DFT results

## polar orthorhombic hafnium oxide (space group Pca2$_{1}$, orthorhombic)
r2SCAN meta-GGA results
hydrostatic bulk modulus: 222 GPa
observed: HfO2 (PbCl2 type, Pnma): bulk modulus 340 GPa